Calculated properties

compound & symmetry & case & method & remark & mean electron mass [m_e] & lab value \\
\hline
AuInS$_{2}$ & P4$_{2}$/m, no. 84 & (001)-plane biaxial strain: -0.5% & HSE06 & - & 1.29 & - \\
InCrGaF$_{6}$ & C2, no. 5 & - & r2SCAN+rVV10 & - & 1.78 & - \\
HfAl$_{2}$F$_{8}$ & C2/m, no. 12 & - & r2SCAN & doubtful & 8.73 & - \\
delafossite CuInO$_{2}$ & R-3m, no. 166 & strained +2.25% in shear between [0001] and [11-20] & r2SCAN+rVV10 & - & 0.51 & - \\
Pb$_{6}$STe$_{5}$ & C2/m, no. 12 & - & PBEsol & doubtful & 0.12 & - \\
Bi$_{2}$O$_{2}$S & Pnnm, no. 58 & (100)-plane biaxial strain: +1% & PBEsol & - & 0.18 & - \\
ScAlTe$_{3}$ & Cmc2$_{1}$, no. 36 & - & r2SCAN+rVV10 & - & 0.58 & - \\
Nb$_{2}$O$_{5}$ & Pbam, no. 55 & - & GLLB-SC & doubtful & 0.91 & Nb2O5 (α): electron mass 4 m_e (oxygen-deficient, n-type, Seebeck effect) \\